Computed values

Compound & System & Theory & Remark & Energy of the +1/0 transition level relative to the valence-band edge of In0.5Ga0.5As [eV] & Energy of the 0/-1 transition level relative to the valence-band edge of In0.5Ga0.5As [eV] \\
\hline
near-interface As dangling bond backed by Al, Ga and In (one each) in an Al$_2$O$_3$ on As-terminated In$_{0.5}$Ga$_{0.5}$As(001) stack & 1.1 Å into the In0.5Ga0.5As from interface 1, the upper As-terminated (001) face of In0.5Ga0.5As against Al2O3 & TASK & one site in one model; the same calculation in HSE06 failed its lab check on Si and SiC & 0.44 & 0.41 \\